the reaction TiBr4(g) + 4 SiH2Cl2(g) → TiSi2(s) + 2 SiBr2(g) + 8 HCl(g) / optB88-vdW//rev-vdW-DF2 (remark: this method missed its lab check, putting depositions too far uphill) / electronic reaction energy ΔEr: 9.51 eV / reaction free energy at 200 °C with each gas at 1 bar: 6.18 eV / reaction free energy at 300 °C with each gas at 1 bar: 5.53 eV / reaction free energy at 400 °C with each gas at 1 bar: 4.88 eV